{"compound": "TiVO4", "space_group": "P-421m", "system": "(100) surface, 9.1 Å film", "method": "GGA-PBEsol", "net magnetization [μ_B/atom]": 0.17}
{"compound": "Fe3CoPdNi", "space_group": "Amm2", "method": "LDA", "net magnetization [μ_B/atom]": 1.68}